Calculated properties

## Mo2SeTe3 (P3m1), S substituting for Se, 1 in 4
rev-vdW-DF2 results
lattice constant a: 3.466 Å
lattice constant c: 13.76 Å
mean distance from the doped site to its 3 nearest neighbours: 2.443 Å
change in volume per atom: -0.788 %

## ordered InSe0.5S0.5 (R3m, no. 160)
PBE+D3(BJ) results
lattice constant a: 3.957 Å
lattice constant c: 24.51 Å
density: 5.106 g/cm³
mean distance to the nearest neighbour: 2.598 Å
mean spacing of the layers: 8.170 Å

## Pb2ZnO3 (P4mm, no. 99), substitutional Ag on the Zn site (Ag_Zn) (site 1 of 2), 1 of 4 replaced
rev-vdW-DF2 results
lattice constant a: 4.048 Å
lattice constant c: 13.06 Å
mean distance from the doped site to its 4 nearest neighbours: 2.144 Å
change in volume per atom: -0.567 %

## Mo2S3Se (P3m1), Sb substituting for Se, 1 in 4
PBE+D3(BJ) results
lattice constant a: 3.179 Å
lattice constant c: 12.34 Å
mean distance from the doped site to its 3 nearest neighbours: 2.773 Å
change in volume per atom: 0.874 %